Computed values

When an O atom (bonded to 3 In and 1 Zn; 2.50 Å from the defect) at an O vacancy holding one H (charge +1; as H on metal; the missing O was bonded to 4 In; nearest metals In at 2.0 Å, In at 2.2 Å, In at 2.2 Å, In at 2.3 Å and Ga at 3.3 Å) in amorphous InGaZnO_x (In/Ga/Zn molar ratio 3/2/1) is calculated with DFT-r2SCAN (remark: not checked against measurements; a learned potential made the glass; without the cell's charged background, about 0.2 eV higher per unit of positive charge; with the core hole its sign may differ), the initial-state O 1s core-level binding energy shift relative to the O average in the defect-free film is 0.26 eV and the O 1s binding energy shift without final-state effects, relative to the same atom in the absence of the defect is 0.46 eV.
When an O atom (neighbours Zn at 1.91 Å (which has 4 O), Zn at 1.92 Å (4 O), Zn at 1.92 Å (4 O), Zn at 2.41 Å (4 O); 2.79 Å from the defect) at interstitial H (charge -1; as H on metal; nearest metals Zn at 1.6 Å, Zn at 1.6 Å, Zn at 2.8 Å, Zn at 2.9 Å and Zn at 3.2 Å) in amorphous Ga-Zn oxide (Ga:Zn = 1:5) is calculated with DFT-r2SCAN (remark: not checked against measurements; a learned potential made the glass; usually not the lowest form at this charge; includes a lasting rearrangement of the glass; without the cell's charged background, about 0.2 eV higher per unit of positive charge; with the core hole its sign may differ), the initial-state O 1s core-level binding energy shift relative to the O average in the defect-free film is -0.55 eV and the O 1s binding energy shift without final-state effects, relative to the same atom in the absence of the defect is -0.77 eV.
We ran DFT-r2SCAN on an O atom (bonded to 3 Ga; 2.04 Å from the defect) at an O vacancy (charge +2; the missing O was bonded to 3 Ga; nearest metals Ga at 2.1 Å, Ga at 2.4 Å, Ga at 3.0 Å, Ga at 3.1 Å and Ga at 3.6 Å) in amorphous ternary oxide containing indium and gallium in a mole ratio of 1 to 5 (remark: not checked against measurements; a learned potential made the glass; includes a lasting rearrangement of the glass; without the cell's charged background, about 0.2 eV higher per unit of positive charge; with the core hole its sign may differ) and found that its initial-state O 1s core-level binding energy shift relative to the O average in the defect-free film is 0.57 eV and its O 1s binding energy shift without final-state effects, relative to the same atom in the absence of the defect is -0.03 eV.
We ran DFT-r2SCAN on an O atom (bonded to 1 In and 2 Ga; 3.20 Å from the defect) at an O vacancy (charge 0; the missing O was bonded to 2 In and 1 Ga; nearest metals In at 1.8 Å, Ga at 1.8 Å, In at 2.5 Å, Ga at 3.6 Å and Ga at 3.6 Å) in amorphous ternary oxide containing indium and gallium in a mole ratio of 1 to 2 (remark: not checked against measurements; a learned potential made the glass; with the core hole its sign may differ) and found that its initial-state O 1s core-level binding energy shift relative to the O average in the defect-free film is -0.61 eV and its O 1s binding energy shift without final-state effects, relative to the same atom in the absence of the defect is 0.06 eV.
When an O atom (bonded to 2 Ga and 1 Zn; 3.59 Å from the defect) at interstitial H (charge -1; as H on metal; nearest metals Zn at 1.7 Å, Ga at 1.7 Å, Zn at 2.8 Å, Ga at 3.1 Å and Ga at 3.1 Å) in amorphous Ga-Zn oxide (Ga:Zn = 5:1) is calculated with DFT-r2SCAN (remark: not checked against measurements; a learned potential made the glass; usually not the lowest form at this charge; without the cell's charged background, about 0.2 eV higher per unit of positive charge; with the core hole its sign may differ), the initial-state O 1s core-level binding energy shift relative to the O average in the defect-free film is -0.50 eV and the O 1s binding energy shift without final-state effects, relative to the same atom in the absence of the defect is 0.01 eV.
When an O atom (bonded to 3 In and 1 Zn; 3.96 Å from the defect) at interstitial H (charge -1; as a hydroxyl; nearest metals Ga at 2.7 Å, Zn at 2.7 Å, In at 2.8 Å, In at 3.0 Å and In at 3.2 Å) in amorphous InGaZnO_x (In/Ga/Zn molar ratio 10/1/1) is calculated with DFT-r2SCAN (remark: not checked against measurements; a learned potential made the glass; it may ionize in a larger cell; metals trap two of the electrons, and in HSE06 such forms are almost never as stable as charge +1; includes a lasting rearrangement of the glass; without the cell's charged background, about 0.2 eV higher per unit of positive charge; with the core hole its sign may differ), the initial-state O 1s core-level binding energy shift relative to the O average in the defect-free film is -0.01 eV and the O 1s binding energy shift without final-state effects, relative to the same atom in the absence of the defect is -0.10 eV.
We ran DFT-r2SCAN on an O atom (bonded to 3 In and 1 Ga; 2.82 Å from the defect) at an O vacancy (charge +2; the missing O was bonded to 1 In and 2 Ga; nearest metals Ga at 2.6 Å, In at 2.7 Å, In at 2.9 Å, Ga at 2.9 Å and Ga at 3.5 Å) in amorphous ternary oxide containing indium and gallium in a mole ratio of 2 to 1 (remark: not checked against measurements; a learned potential made the glass; includes a lasting rearrangement of the glass; without the cell's charged background, about 0.2 eV higher per unit of positive charge; with the core hole its sign may differ) and found that its initial-state O 1s core-level binding energy shift relative to the O average in the defect-free film is 0.58 eV and its O 1s binding energy shift without final-state effects, relative to the same atom in the absence of the defect is -0.01 eV.
We ran DFT-r2SCAN on an O atom (bonded to 3 In and 1 Zn; 2.94 Å from the defect) at an O vacancy holding one H (charge +1; as H on metal; the missing O was bonded to 3 In and 1 Zn; nearest metals In at 2.1 Å, In at 2.2 Å, In at 2.5 Å, Zn at 2.7 Å and In at 3.6 Å) in amorphous ternary oxide containing indium and zinc in a mole ratio of 2 to 1 (remark: not checked against measurements; a learned potential made the glass; includes a lasting rearrangement of the glass; without the cell's charged background, about 0.2 eV higher per unit of positive charge; with the core hole its sign may differ) and found that its initial-state O 1s core-level binding energy shift relative to the O average in the defect-free film is 0.01 eV and its O 1s binding energy shift without final-state effects, relative to the same atom in the absence of the defect is -0.14 eV.
When an O atom (bonded to 2 In and 1 Zn; to 3 In and 1 Zn without the defect; 3.45 Å from the defect) at interstitial H (charge -1; as a hydroxyl; nearest metals In at 2.6 Å, Zn at 2.8 Å, In at 2.8 Å, In at 2.9 Å and In at 3.0 Å) in amorphous InGaZnO_x (In/Ga/Zn molar ratio 3/1/1) is calculated with DFT-r2SCAN (remark: not checked against measurements; a learned potential made the glass; it may ionize in a larger cell; metals trap two of the electrons, and in HSE06 such forms are almost never as stable as charge +1; includes a lasting rearrangement of the glass; without the cell's charged background, about 0.2 eV higher per unit of positive charge; with the core hole its sign may differ), the initial-state O 1s core-level binding energy shift relative to the O average in the defect-free film is -0.16 eV and the O 1s binding energy shift without final-state effects, relative to the same atom in the absence of the defect is -0.53 eV.
We ran DFT-r2SCAN on an O atom (bonded to 1 Ga and 3 Zn; 3.72 Å from the defect) at interstitial H (charge +1; as a hydroxyl; nearest metals Zn at 2.3 Å, Zn at 2.5 Å, Ga at 2.6 Å, Zn at 2.8 Å and Ga at 2.9 Å) in amorphous ternary oxide containing gallium and zinc in a mole ratio of 1 to 2 (remark: not checked against measurements; a learned potential made the glass; includes a lasting rearrangement of the glass; without the cell's charged background, about 0.2 eV higher per unit of positive charge; with the core hole its sign may differ) and found that its initial-state O 1s core-level binding energy shift relative to the O average in the defect-free film is 0.23 eV and its O 1s binding energy shift without final-state effects, relative to the same atom in the absence of the defect is -0.20 eV.
We ran DFT-r2SCAN on an O atom (bonded to 2 Ga and 1 Zn; 3.90 Å from the defect) at interstitial H (charge -1; as a hydroxyl; nearest metals Ga at 2.3 Å, Ga at 2.4 Å, Ga at 2.6 Å, Ga at 2.7 Å and Ga at 2.8 Å) in amorphous InGaZnO_x (In/Ga/Zn molar ratio 1/4/1) (remark: not checked against measurements; a learned potential made the glass; metals trap two of the electrons, and in HSE06 such forms are almost never as stable as charge +1; includes a lasting rearrangement of the glass; without the cell's charged background, about 0.2 eV higher per unit of positive charge; with the core hole its sign may differ) and found that its initial-state O 1s core-level binding energy shift relative to the O average in the defect-free film is 0.27 eV and its O 1s binding energy shift without final-state effects, relative to the same atom in the absence of the defect is 0.18 eV.
We ran DFT-r2SCAN on an O atom (bonded to 3 Ga; 3.43 Å from the defect) at an O vacancy with one H 2.5 Å away (charge -1; as H on metal; the missing O was bonded to 2 Ga and 2 Zn; the metals nearest to the vacant site are Zn at 1.6 Å, Ga at 2.1 Å, Ga at 2.2 Å, Zn at 2.4 Å and Ga at 3.6 Å) in amorphous ternary oxide containing gallium and zinc in a mole ratio of 2 to 1 (remark: not checked against measurements; a learned potential made the glass; metals trap two of the electrons; without the cell's charged background, about 0.2 eV higher per unit of positive charge; with the core hole its sign may differ) and found that its initial-state O 1s core-level binding energy shift relative to the O average in the defect-free film is 0.29 eV and its O 1s binding energy shift without final-state effects, relative to the same atom in the absence of the defect is -0.12 eV.